Simulation summary

Compound  Space group  Functional  Mixing enthalpy with respect to Pmm2 Ga3AlAs3Sb and Pmm2 Ga3AlP3Sb [meV/atom]
Ga3AlAs2PSb  Pm  PW91  6.130